DFT results

Q: What does DFT (LDA) give for the (010) surface of YBiO4 (C2/c) (16.6 Å film)?
A: The ionization potential is 7.4 eV.

Task: estimate the PET-OMat-S (machine-learned potential) result for a neutral vacant Ge site (VGe) (site 8 of 13) in SnGe<sub>13</sub> (Cm) (42-atom cell, Ge-rich growth conditions).
Answer: formation energy 2.5 eV

Q: What does hybrid DFT (HSE06) give for Al substituting for Nb (AlNb) in Au<sub>2</sub>Nb (P6/mmm) (substituted fraction x = 1/9)?
A: The density of states within about 0.4 eV of the Fermi level is 0.354 states/eV per atom.

Q: What does optB88-vdW give for AlCuNi<sub>2</sub>(100) (I-4m2) (7.1 Å thick layer)?
A: The work function is 4.6 eV.